Simulation summary

[HSE06] CdSiP2 (I-42d): calculated direct gap E_g^dir = 1.98 eV [measured: smallest direct gap 2.75 eV (chalcopyrite, 300 K, electroreflectance)]
[r²SCAN] Ti2Sr3Li4N6 (C2/m): calculated direct gap E_g^dir = 2.01 eV
[r2SCAN+U] ScMnNa2O3F (P4/nmm): calculated direct gap E_g^dir = 3.12 eV
[HSE06] BiPbO2F (P3m1): calculated direct gap E_g^dir = 3.51 eV
[HSE06] CrSrSb (P4/nmm): calculated direct gap E_g^dir = 0.57 eV, density = 5.18 g/cm³
[r²SCAN] Zr3HfK2O9 (R3m): calculated direct gap E_g^dir = 4.06 eV
[HSE06] BaK4P2 (R-3m): calculated direct gap E_g^dir = 1.51 eV
[r2SCAN+U+rVV10] Fe2BaO4 (Ama2): calculated direct gap E_g^dir = 3.58 eV